Fe$_{2}$Pt (110) (I4/mmm); r2SCAN meta-GGA; specific surface energy: 2.00 J m-2
CaNdNiTaO$_{6}$ (P-1); r2SCAN+U (remark: 4f moments left out); maximum local moment m$_{max}$: 1.71 Bohr magnetons; μ$_{0M}$: 0.00 T; energetic preference for ferromagnetism over the lowest-lying alternative ordering: -6 meV per magnetic atom
K$_{6}$Si$_{2}$H$_{5}$S$_{4}$F (P1); HSE06 hybrid DFT; calculated E$_{g}$ (direct): 4.63 eV; D$_{calc}$: 1.76 g cm⁻³; ΔE vs. competing phases: 26 meV per atom
Hg$_{4}$SiTe$_{6}$ (P2$_{1}$3); r2SCAN+rVV10; magnetic moment: 0.00 μB/atom
Ta$_{4}$Mo$_{3}$PtC$_{6}$ (P-6m2); r2SCAN meta-GGA; ΔE$_{f}$: -0.40 eV/atom
Mg$_{2}$Ga$_{3}$S$_{6}$ (P1); HSE06 hybrid DFT; ΔE$_{f}$: -1.03 eV/atom
Tl$_{3}$Sc$_{5}$O$_{12}$ (R3), neutral O vacancy (VO); r2SCAN meta-GGA; total magnetic moment change ΔM upon vacancy formation: 0.00 Bohr magnetons
manganese arsenide (Fm-3m); r2SCAN meta-GGA; D$_{calc}$: 6.04 g cm⁻³; ΔE vs. competing phases: 48 meV per atom; cohesive energy per atom: 3.45 eV/atom; total density of states (TDOS) at E$_{F}$: 0.30 per eV per atom [experiment: MnAs (phase not stated): density = 6.18 g/cm³ (hexagonal)]
Ga$_{2}$AlN$_{3}$ (P-4m2); r2SCAN meta-GGA; D$_{calc}$: 5.21 g cm⁻³; ΔE vs. competing phases: 16 meV per atom; cohesive energy per atom: 4.89 eV/atom
Y$_{4}$N$_{2}$Te$_{3}$ (Pnnm); r2SCANh; calculated energy band gap: 1.00 eV
CaFe2O4-type strontium scandate; HSE06 hybrid DFT; calculated energy band gap: 5.15 eV
Al$_{3}$AsP$_{2}$ (Cmc2$_{1}$); r2SCAN's harmonic phonons; band-gap ZPR (fixed lattice, r2SCAN phonons): -89 meV; vibrational correction to E$_{g}$ at 300 K and fixed lattice constants from r2SCAN lattice dynamics: -157 meV
8H-silicon carbide (P6$_{3}$mc); HSE06 hybrid DFT; calculated E$_{g}$ (direct): 3.85 eV [experiment: SiC (cubic, F-43m): smallest direct gap = 6.0 eV (300 K)]
SnV6O12 (R-3); r2SCAN meta-GGA; D$_{calc}$: 5.39 g cm⁻³; ΔE vs. competing phases: 69 meV per atom; cohesive energy per atom: 5.92 eV/atom; total density of states (TDOS) at E$_{F}$: 0.34 per eV per atom
magnesium sulfide (P6$_{3}$/mmc); r2SCAN meta-GGA; B$_{0}$: 80 GPa [experiment: MgS (Fm-3m): bulk modulus = 78.9 GPa]
La$_{2}$TaRu$_{3}$ (R-3m); r2SCAN+rVV10; D$_{calc}$: 10.66 g cm⁻³; ΔE vs. competing phases: 115 meV per atom; cohesive energy per atom: 6.36 eV/atom; total density of states (TDOS) at E$_{F}$: 1.04 per eV per atom
TiZnGe (I4/mmm), (112) surface, slab: large; RPBE; DFT (RPBE) adsorption energy for F*: -1.29 eV
K4Ba8SbAs3O4 (P1); HSE06 hybrid DFT; calculated E$_{g}$ (direct): 1.85 eV; calculated SOC-corrected band gap: 1.77 eV
SrYPd$_{6}$B (F-43m); r2SCAN meta-GGA; shear modulus μ: 34 GPa; Young's modulus: 93 GPa
K2HgTe (Fm-3m); r2SCAN+rVV10; D$_{calc}$: 4.90 g cm⁻³; cohesive energy per atom: 2.17 eV/atom
MgInAsTe (Pmn2$_{1}$); r2SCAN+rVV10; magnetic moment: 0.00 μB/atom
Cu3HgTi24Se48I (Pm); r2SCAN+rVV10; layer exfoliation energy: 6.5 meV/Å^2
Hf$_{4}$O$_{7}$(TeO$_{3}$) (P2$_{1}$); HSE06 hybrid DFT; calculated E$_{g}$ (direct): 4.46 eV
Al$_{3}$SbAs$_{2}$ (312) (Imm2); r2SCAN+rVV10; specific surface energy: 0.88 J m-2